DFT results

Compound; Method; Remark; Result
TiN(001) on Si3N4(10−10) (α-silicon nitride structure); r2SCAN+rVV10; this method failed its lab check; "W_sep 2.02 J m-2; work of adhesion Wad (at most 2γ_metal) 2.02 J m-2; θc 89 deg"
Au(111) on ReO3(110) (rhenium trioxide structure); r2SCAN+rVV10; -; "W_sep 0.34 J m-2; work of adhesion Wad (at most 2γ_metal) 0.34 J m-2; θc 136 deg; interfacial distance 2.63 angstrom"
cubic TiW(100) [bcc (100)] on top of tetragonal NbAs(001); r2SCAN+rVV10; the work of separation and contact potential missed their lab checks; "W_sep 2.94 J m-2; work function of the film minus that of the substrate -0.44 eV"
cubic Cu3NbSe4(110) on top of tetragonal InGaSb2(100) [zincblende (110)]; r2SCAN+rVV10; -; W_sep 0.48 J m-2
P-62m TaN(10-10) on Pm-3m ZrRu(110); r2SCAN+rVV10; -; "W_sep 3.47 J m-2; shortest interatomic distance across the interface 2.24 angstrom; work function of the film minus that of the substrate 0.47 eV"
cubic BAs(110) on top of tetragonal Pb2ZrTiO6(100) [perovskite (110)]; r2SCAN+rVV10; -; "W_sep 1.59 J m-2; interface dipole potential 1.83 eV"
C2/m Ni3Sn4(100) on P21 AsS2(100); r2SCAN+rVV10; this method failed a lab check: work of separation; W_sep 1.35 J m-2
orthorhombic Pd2B(110) on top of rhombohedral CuRhO2(10-14); r2SCAN+rVV10; this method failed a lab check: work of separation; W_sep 3.03 J m-2